First-principles data

r2SCAN+rVV10 gives La3GaP4 in P21/m an energy of formation of -1.43 eV per atom.